Computed values

- SrMg4In [Pmma, No. 51]: DFT-r2SCAN interband ε2 (3 eV) 6.5, interband ε2 (5 eV) 1.9
- MgCo6As4 [P-6m2, No. 187]: DFT-r2SCAN bulk modulus 155 GPa
- Cs4PaU3O12 [Im-3m, No. 229]: r2SCAN+U field gradient Vzz (Cs) 1.32 ×10²¹ V/m², field gradient's asymmetry (Cs) 0.00, quadrupole coupling size (Cs) 0.110 MHz, highest NQR line (Cs) 0.024 MHz, field gradient Vzz (Pa) 0.00 ×10²¹ V/m²
- CrMnFeAl [R3m, No. 160]: DFT-r2SCAN reflectance (450 nm) 52 %, reflectance (550 nm) 58 %, reflectance (633 nm) 55 %, reflectance (650 nm) 54 %
- La10Os2Br15 [P-1, No. 2], 189Os Mössbauer resonance: r2SCAN+rVV10 isomer shift against a source of ¹⁸⁹Ir (Os) -3.23 mm/s
- Bi6VO8(PO4)2 [C2, No. 5]: r2SCAN+U formation energy -1.9 eV per atom
- Ag4Ni2F9 [C2/c, No. 15]: r2SCAN+U field gradient Vzz (Ni) 0.52 ×10²¹ V/m², field gradient's asymmetry (Ni) 0.46, quadrupole coupling size (Ni) 2.05 MHz, highest NQR line (Ni) 1.06 MHz
- Hf3ZrSb2P2 [P3m1]: DFT-r2SCAN mean Bader basin volume (Hf) 14.4 Å³, mean Bader basin volume (Zr) 14.7 Å³, mean Bader basin volume (Sb) 30.7 Å³, mean Bader basin volume (P) 23.3 Å³
- MnFePt3 [C2/c]: DFT-r2SCAN states at the Fermi level 0.52 per eV per atom
- Zn2Mn(PO4)2 [P-1, No. 2]: r2SCAN+U volume 11 Å³ per atom
- Y3Ni19B10 [C2/m]: DFT-r2SCAN states at the Fermi level 0.51 per eV per atom
- Ca3Pd2Au [P4/mmm, No. 123]: DFT-r2SCAN colour CIELAB (L*) 83, colour CIELAB (a*) 6, colour CIELAB (b*) 10, colour CIELAB (C*) 12
- Sc2TiZn [P4/mmm, No. 123]: DFT-r2SCAN mean Bader basin volume (Sc) 13.7 Å³, mean Bader basin volume (Ti) 26.9 Å³, mean Bader basin volume (Zn) 25.4 Å³
- TlSrO2Br [P2_1/m, No. 11]: r2SCAN+rVV10 distance to the next valence band 0.00 eV
- TiMo6 [R-3m, No. 166]: DFT-r2SCAN states at the Fermi level 0.46 per eV per atom
- Cu3In7 [Im-3m, No. 229]: DFT-r2SCAN elastic constant (C11) 79.5 GPa, elastic constant (C12) 57.2 GPa, elastic constant (C44) 16.9 GPa